DFT results

When N_O near the a-Al2O3/a-InGa3Zn2O8 interface (6.3 Å from interface 1 in a-InGa3Zn2O8, coordinated by 1 Ga, 2 In and 1 Zn) is calculated with HISS (remark: one site in one model; a metastable level in HSE06; not converged with the cell's size; the same calculation in HSE06 missed its lab check), the transition level above valence band of amorphous InGa3Zn2O8 (+1/0) is 2.81 eV.